formula & space group & system & theory & remark & smallest-magnitude principal value of the ²⁷Al hyperfine tensor [MHz] & ²⁷Al principal hyperfine constant A$_{ii}$ (middle in magnitude) [MHz] & principal ²⁷Al hyperfine coupling of largest magnitude [MHz] \\
\hline
alpha-aluminum(III) oxide & - & W$_\text{i}$, charge +1, spin 1/2, about Ci symmetry, nucleus: Al with 6 O at 1.83 to 1.98 Å, 3.69 Å from the atom with the most spin, mean of 2 alike & DFT-HSE06 & the isotropic part lacks core polarization & 2.99 & 3.04 & 4.68 \\
wurtzite aluminium nitride & P6$_{3}$mc, No. 186 & As$_\text{N}$, charge +2, spin 1, about Cs symmetry, nucleus: Al with 4 N at 1.85 to 2.15 Å, 1 As at 2.49 Å and 3 Al at 2.62 Å, 2.49 Å from the atom with the most spin & DFT-HSE06 & the isotropic part lacks core polarization & -16.6 & -23.0 & -23.7 \\
anatase titanium(IV) oxide & I4$_{1}$/amd, No. 141 & Al$_\text{Ti}$, charge +1, spin 1, about Cs symmetry, nucleus: Al with 6 O at 1.87 to 2.06 Å, part of the defect, 1.98 Å from the atom with the most spin & DFT-HSE06 & a lower, rearranged state exists; the isotropic part lacks core polarization & -14.6 & -15.2 & -16.5 \\
bixbyite diindium trioxide & - & Al$_\text{In}$, charge +1, spin 1/2, on the In site with 6 O at a mean 2.19 Å, about C2 symmetry, nucleus: Al with 6 O at 1.93 to 2.00 Å, part of the defect, 1.93 Å from the atom with the most spin & DFT-HSE06 & the isotropic part lacks core polarization & -29.9 & -30.7 & -31.9 \\
alpha-quartz silicon(IV) oxide & - & nearest-neighbor Al$_\text{Si}$–F$_\text{i}$ pair, charge +1, spin 1/2, about C1 symmetry, nucleus: Al with 4 O at 1.66 to 1.86 Å, part of the defect, 1.74 Å from the atom with the most spin & DFT-HSE06 & a lower, rearranged state exists; HSE06, which gave the structure, may spread the hole too far; the isotropic part lacks core polarization & -35.3 & -38.1 & -38.9 \\
diamond cubic Si & Fd-3m & Al on Si's site next to interstitial Fe, charge +1, spin 2, about Cs symmetry, nucleus: Al with 4 Si at 2.37 to 2.51 Å and 1 Fe at 2.45 Å, part of the defect, 2.45 Å from the atom with the most spin & DFT-HSE06 & the isotropic part lacks core polarization & -2.27 & -5.59 & -8.34 \\
monoclinic HfO2 & P21/c & Al on Hf's site next to interstitial H, charge +1, spin 1/2, about C1 symmetry, nucleus: Al with 6 O at 1.87 to 2.18 Å, part of the defect, 2.93 Å from the atom with the most spin & DFT-HSE06 & a lower, rearranged state exists; the isotropic part lacks core polarization & -0.79 & -2.22 & -2.50 \\
HfZrO4 & Pc & Al on Hf's site, polar orthorhombic phase, Hf and Zr in alternate (001) planes, charge +1, spin 1, about C1 symmetry, nucleus: Al with 5 O at 1.84 to 1.94 Å, part of the defect, 1.94 Å from the atom with the most spin & DFT-HSE06 & a lower, rearranged state exists; the isotropic part lacks core polarization & -14.6 & -15.3 & -16.1 \\